Simulation summary

At the r2SCANh level, AgIn8GaAl6O24 (P3m1) shows a computed energy gap including spin-orbit interaction of 1.36 eV, a crystal density of 6.14 g/cm3 and a decomposition energy ΔE_d (compound minus competing phases) of 81 meV/atom.

According to HSE06, SrPr11MgBr35 (Pm) (remark: 4f levels left out) has a computed energy gap including spin-orbit interaction of 2.19 eV.

At the HSE06 level, Ba11SrLu23AgO48 (P1) shows a computed energy gap including spin-orbit interaction of 1.52 eV.

According to HSE06, In7GaP8 (F-43m) has a computed energy gap including spin-orbit interaction of 1.37 eV.

At the r2SCANh level, Cd31Be7Ga2S40 (P1) shows a computed energy gap including spin-orbit interaction of 0.87 eV, a crystal density of 4.53 g/cm3 and a decomposition energy ΔE_d (compound minus competing phases) of 50 meV/atom.

According to r2SCANh, CuZn7Al7GeP8S8 (Cm) has a computed energy gap including spin-orbit interaction of 1.62 eV and a decomposition energy ΔE_d (compound minus competing phases) of 18 meV/atom.

At the HSEsol level, PbMg3Cd4Zn8Se16 (P-4m2) shows a computed energy gap including spin-orbit interaction of 1.00 eV, a crystal density of 5.18 g/cm3 and a decomposition energy ΔE_d (compound minus competing phases) of 58 meV/atom.

According to HSE06, Ca39RuO40 (P4/m) has a computed energy gap including spin-orbit interaction of 3.57 eV.